Simulation summary

Q: What does MS2 give for trigonal AlAu (space group P-3m1, No. 164) (2 + 2 superlattice)?
A: The N(E) within ~0.4 eV of EF is 0.359 states/eV per atom.

Q: What does optB88-vdW give for orthorhombic SrHg2 (space group Cmmm, No. 65) (remark: doubtful: the cell's symmetry or starting geometry may have kept it from a lower structure)?
A: The N(E) within ~0.4 eV of EF is 0.601 states/eV per atom.

Q: What does rVV10 give for monoclinic Ti2Pt2S3Se5 (space group Pm, No. 6)?
A: The N(E) within ~0.4 eV of EF is 0.313 states/eV per atom.

Q: What does r²SCAN give for monoclinic Ga4Al2N4SbP (space group Cm, No. 8) (+3% biaxial strain in the (100) plane)?
A: The N(E) within ~0.4 eV of EF is 0.091 states/eV per atom, the strain energy is 23.52 meV/atom and the mean in-plane stress (negative in compression) is 8.127 GPa.

Q: What does r²SCAN give for monoclinic Rh3Cu6InSn2 (space group C2/m, No. 12)?
A: The N(E) within ~0.4 eV of EF is 0.358 states/eV per atom, the maximum zone-centre phonon frequency ω_max of the modelled cell is 233.4 cm^-1 and the RhCu2In–RhCu2Sn mixing energy (P4/mmm endmembers as reference) is -7.127 meV/atom.

Q: What does PBEsol+SOC give for orthorhombic SmNi2P2 (space group Fmmm, No. 69) (+3% biaxial strain in the (001) plane)?
A: The N(E) within ~0.4 eV of EF is 1.642 states/eV per atom, the largest single-site spin moment (m_max) is 5.275 μ_B and the maximum absolute m_orb over all atomic sites is 1.746 μ_B.

Task: estimate the HSE06 result for tetragonal TiCrRu2Ir4 (space group P4/mmm, No. 123).
Answer: N(E) within ~0.4 eV of EF 0.603 states/eV per atom and maximum zone-centre phonon frequency ω_max of the modelled cell 265.7 cm^-1

Q: What does HSE06 give for monoclinic Cu4SiGeTe6 (space group Cm, No. 8)?
A: The N(E) within ~0.4 eV of EF is 0.086 states/eV per atom and the Cu2GeTe3–Cu2SiTe3 mixing energy (Imm2 endmembers as reference) is -0.206 meV/atom.